Q: What does r2SCAN meta-GGA give for YMnNiSi₂ (P4/nmm)?
A: The spin-spiral energy gain over the lowest collinear state is 0.0 meV per magnetic atom, the spin-spiral rotation angle per unit length is 0 ° per nm and the spin-spiral turn angle between the closest neighbors that turn, measured from collinear alignment is 0.00 deg.